Computed values

MS2 run on TiSiC2 (space group R3m), B substituting for C (next to 1 Si and 3 Ti), 1 in 14 finished: largest on-site spin moment = 0.246 μB